Computed values

With r²SCAN, we obtain for a vacancy of Ti next to interstitial H in rutile TiO2 (P42/mnm) (charge -3) (remark: such values missed their lab check) an O 1s E$_B$(defective) − E$_B$(pristine) in the initial-state picture for an atom 3.3 Å from the defect centre of -0.03 eV and an O 1s E$_B$(defective) − E$_B$(pristine) in the initial-state picture for an atom 3.4 Å from the defect centre of -0.02 eV. Calculations on the gas-phase silylation Si(CH3)3(N(CH3)2) + SiH4 → CH3N(CH3)Si(CH3)2SiH3 + CH4 with CCSD(T)//ωB97X-D3(BJ) (remark: not checked against measurements) yield a reaction enthalpy ΔH$_r$ (298 K) of 7.4 kJ mol⁻¹. Calculations on germanium at a substitutional site neighboring nitrogen at a substitutional site (Ge$_{Si}$–N$_{Si}$) in diamond cubic Si (Fd$\bar{3}$m, #227) (charge 0, spin 1/2, about C3v symmetry, nucleus: Si with 4 Si at 2.34 to 2.36 Å, 3.84 Å from the atom with the most spin, mean of 6 alike) with HSE06 (remark: sensitive to the k-mesh) yield a spin density integrated over the atom's Voronoi cell of 0.002 electrons. With r²SCAN, we obtain for the 180° polarization domain wall on (31$\bar{4}$0) in wurtzite-structure InN (IDB* inversion domain boundary, kinks every 3½ unit cells, wall step by motion of these kinks, biaxial strain of +2% normal to the c axis) (remark: not checked against measurements; one structure has almost no gap) a domain wall formation energy (DWE) of 204.6 mJ/m² and a Peierls energy barrier for one-step translation of the whole domain wall of 77.8 mJ/m². Calculations on an yttrium atom occupying an aluminum lattice site (Y$_{Al}$) in ordered Ga$_{0.125}$Al$_{0.875}$N (Cm, #8) (ordered-alloy cell, site 2a, N coordination number 4, mean interatomic distance to these N atoms 1.90 Å) with HSE06 (remark: this charge state isn't settled) yield an Y–N nearest-neighbour bond length for charge 0 of 2.15 Å and an yttrium displacement from the lattice site in the 0 charge state of 0.06 Å. With rev-vdW-DF2, we obtain for atomic Cl adsorbed on Al-terminated θ-CuAl2(001) precovered with 21.9 Cu per nm² (supercell area of 1.46 nm²) (remark: the surface itself rearranges; the layer rearranges into a lower form than its reference; the layer has a lower arrangement that the search missed; the layer is metastable) a closest Cl(ads)–Cu(surf) contact of 2.31 Å. With harmonic transition-state theory on r2SCAN+rVV10//rev-vdW-DF2, we obtain for the reaction Rh(C2H4)2(Cp)* + H* → Rh(C2H4)2* + CpH* on Al/Rh-terminated RhAl(110) (remark: the same calculation in rev-vdW-DF2 missed its lab check on barriers; the path may rise further; only an estimate, as no saddle converged) a log10 of the forward rate constant in s⁻¹ at 200 °C, per site at unit coverages of -0.1, a log10 of the forward rate constant in s⁻¹ at 300 °C, per site at unit coverages of 2.1, a log10 of the forward rate constant in s⁻¹ at 400 °C, per site at unit coverages of 3.7 and a log10 k$_b$ (s⁻¹ per site, unit coverages) at 300 °C of -11.2. Calculations on tetragonal (P42/nmc) HfO2 with Si on 12.5% of the cation sites (stress-free, one quasi-random Hf28Si4O64 cell) with r2SCAN+rVV10 (remark: the tetragonal cell is distorted, and is tetragonal only on average) yield a density of 9.708 g cm⁻³. Calculations on an N atom (in H7HfIN3Si; bonded to 2 H and Hf; accepting an H bond from N; one of 2 alike) of the adsorbed product of the step Hf-N-H* + SiH2I2 → Hf-N-SiH2I* + HI (earlier: HfCl4 binds at N-H and loses Cl as HCl, then NH3 replaces the grafted group's Cl with NH2, releasing HCl (three times)) on β-Si3N4(0001) with 6.0 NH2 and 6.0 NH per nm² (coverage 0.67 per nm²) with PBEsol ΔSCF on r2SCAN+rVV10 geometries (remark: not checked against measurements; the product may have lower forms) yield a N 1s binding energy shift relative to N bonded to 3 H in gas-phase NH$_3$ of -4.65 eV. Calculations on gaseous Rh(CO)(NO) (name: carbonyl(nitrosyl)rhodium) with CCSD(T)//ωB97X-D3(BJ) (remark: not checked against measurements; a large triples correction; spin-contaminated) yield an IP_ad of 8.68 eV. With HSE06 at r2SCAN's lattice, we obtain for a carbon atom occupying a phosphorus lattice site neighboring a hydrogen interstitial defect (C$_{P}$–H$_{i}$) in ZB InP (charge 0, C3v symmetry, local vibrational mode: the 3rd highest of 4, 2-fold degenerate) a harmonic wavenumber for a supercell of 64 lattice sites with single-k-point sampling of 535 cm^-1. With r2SCAN ΔSCF on r2SCAN+rVV10 geometries, we obtain for a surface Ru atom (bonded to 9 Ru, and to O and C of the adsorbate; level with the adsorbate-free surface's top heavy atom; one of 3 alike) beside intact adsorbed tricarbonyl(1,3-cyclohexadiene)ruthenium on bare Ru(0001) surface (coverage 0.99 × 10¹⁴ cm⁻²) (remark: its lab check passed, but had no case like this; at best metastable, as a reacted form is lower) a binding energy of the Ru 3d5/2 photoemission line (zero at the Fermi level, calibrated using one measured line) of 279.94 eV, a ΔE$_B$(Ru 3d5/2) relative to the substrate line of -0.06 eV, a Ru 3d5/2 XPS shift due to initial-state effects, measured from the substrate's own peak of -0.06 eV and a final-state component of the Ru 3d5/2 CLS (referenced to the substrate line) of 0.00 eV. With r2SCAN ΔSCF, we obtain for Al on Ga's site next to interstitial F in wurtzite GaN (P63mc) (charge -1, atom: F with 1 Al at 1.81 Å, 2 Ga at 2.00 to 2.01 Å and 3 N at 2.27 to 2.34 Å, part of the defect) (remark: such values missed their lab check, which had only other elements) a F 1s core-level binding energy shift relative to substitutional F on the N site in charge state +2 of -3.05 eV, an initial-state contribution to the F 1s core-level shift relative to substitutional F on the N site in charge state +2 of -3.87 eV and a final-state screening term in ΔE$_B$(F 1s) relative to F_N(q = +2) of 0.82 eV. Calculations on an Al atom (bonded to 6 O at 1.87 to 2.09 Å; bonded to the added O; 3.3 Å into the amorphous Al2O3 from the electrode's outer plane) at interstitial O (3.5 Å into the amorphous Al2O3 from the electrode's outer plane) in a stack of amorphous Al$_2$O$_3$ sandwiched between Mo(110) electrodes with 6.2 additional O atoms/nm² with LAK ΔSCF on r2SCAN geometries (remark: atoms' shifts narrowly missed their lab check; one small model of the interface; the stack has a lower, rebuilt form; includes a wider rearrangement of the stack; the frozen core made Al's shifts 12% off in test molecules) yield an Al 2p core-level shift relative to the same atom in the defect-free structure of -0.32 eV. With r2SCAN ΔSCF, we obtain for an In atom (neighbours O at 2.10, 2.12, 2.14, 2.22, 2.36 and 2.46 Å; nearest metal Zn at 3.07 Å; 3.0 Å from the defect) at an O vacancy (charge +2; the missing O was bonded to 2 In and 1 Ga; nearest metals In at 2.5 Å, Ga at 3.0 Å, In at 3.0 Å, Zn at 3.1 Å and In at 3.3 Å) in InGaZnO$_4$ in a low-density amorphous state at 5.53 g/cm³ (remark: not checked against measurements; a learned potential made the glass; without the cell's charged background, about 0.2 eV higher per unit of positive charge) an In 3d XPS binding energy shift vs. the mean over In atoms in the defect-free film of 0.16 eV. Calculations on the reaction ReOF$_4$⁺(g) → ReOF$_3$(g) + F⁺(g) with ωB97M-V//ωB97X-D3(BJ) (remark: not checked against measurements) yield a fragmentation energy at 0 K of 11.40 eV.